Calculated properties

[HSE06 on r2SCAN geometries] amorphous In-Ga-Zn oxide (In:Ga:Zn = 3:2:1), Ga atom (bonded to 4 O; 2.95 Å from the defect) (the higher in coupling of 2 such) at an O vacancy (charge +2; the missing O was bonded to 1 In and 2 Ga; nearest metals Ga at 1.7 Å, In at 2.3 Å, Ga at 2.9 Å, Ga at 3.0 Å and In at 3.5 Å) (remark: such values missed their lab check; a learned potential made the glass): quadrupole interaction constant C_Q of the ⁷¹Ga nucleus = 20.9 MHz
[DFT-r2SCAN] gallium zinc oxide (amorphous, 1 Ga per 5 Zn), O atom (bonded to 2 Ga and 2 Zn; 3.00 Å from the defect) at an O vacancy (charge 0; the missing O was bonded to 1 Ga and 2 Zn; nearest metals Zn at 1.6 Å, Zn at 1.6 Å, Ga at 1.6 Å, Zn at 3.2 Å and Zn at 3.4 Å) (remark: not checked against measurements; a learned potential made the glass; with the core hole its sign may differ): initial-state O 1s core-level binding energy shift relative to the O average in the defect-free film = 0.90 eV, O 1s binding energy shift without final-state effects, relative to the same atom in the absence of the defect = -0.01 eV
[RPA@PBEsol//r2SCAN+rVV10] siloxane-bridged (0001) surface of α-quartz SiO2, initially bare, after substitution of 2 Cl for each of 7.0 O atoms per nm², reaction O(surface) + 2 HCl(g) → 2 Cl(surface) + H2O(g), periodic surface cell, 1.44 nm² in area (remark: not checked against measurements; a rebuilt layer, which a real surface needn't reach): average reaction energy from zero to this coverage = 0.07 eV
[rev-vdW-DF2] isolated Pt adatom on single-layer WS2 (remark: the same calculation in r2SCAN+rVV10 missed its lab check on metal adatoms): adatom binding energy relative to the free atom (negative = bound) = -2.791 eV
[DFT-r2SCAN] amorphous Ga-Zn oxide (Ga:Zn = 2:1), O atom (neighbours Ga at 1.83 Å (which has 3 O), Ga at 1.88 Å (4 O), Zn at 2.17 Å (4 O); 3.16 Å from the defect) at an O vacancy holding one H (charge 0; as H on metal; the missing O was bonded to 2 Ga and 2 Zn; nearest metals Ga at 1.8 Å, Ga at 2.0 Å, Zn at 2.1 Å, Zn at 2.7 Å and Zn at 2.8 Å) (remark: a learned potential made the glass; this form is never the stable one in HSE06): s-like net spin within the atom's PAW radius = 0.006 electrons, p-orbital spin population in the atom's PAW sphere = 0.032 electrons
[PBEsol on r2SCAN+rVV10 geometries] a free-standing (001) film of 6 cation layers cut from polar orthorhombic (Pca21) ZrO2, polar axis c, 1×2 cell, with 2 × (OH⁻ added on the positive face and H⁺ added on the negative face), doped with 2 Dy for Zr and 1 O vacancy per 53 Å² cell, dopants in the outermost cation layer at the polarization's negative face (remark: not checked against measurements; sensitive to the arrangement of H): doping-induced change in the vacuum level difference (positive polar surface minus negative polar surface) = -0.19 eV
[HSE06 ΔSCF on r2SCAN geometries] In2O3 in the amorphous state, In atom (neighbours O at 2.00, 2.05, 2.07 and 2.19 Å; nearest metal In at 3.13 Å; 2.56 Å from the defect) at an O vacancy (charge +2; the missing O was bonded to 4 In; nearest metals In at 2.2 Å, In at 2.6 Å, In at 2.7 Å, In at 2.8 Å and In at 3.6 Å) (remark: not checked against measurements; a learned potential made the glass; includes a lasting rearrangement of the glass; without the cell's charged background, about 0.2 eV higher per unit of positive charge): In 3d core-level shift (CLS) from the mean In binding energy in the pristine film = 0.37 eV
[binary-encounter-Bethe (BEB) theory on G0W0 levels//ωB97X-D3(BJ)] gaseous WF(NH2), name: amidofluorotungsten (remark: not checked against measurements; a ground state's spin is unsure): σ_ion (total, electron impact, 8 eV) = 0.204 Å², σ_ion (total, electron impact, 10 eV) = 1.01 Å², σ_ion (total, electron impact, 12 eV) = 1.91 Å², σ_ion (total, electron impact, 15 eV) = 3.19 Å², σ_ion (total, electron impact, 20 eV) = 5.25 Å², σ_ion (total, electron impact, 30 eV) = 7.88 Å²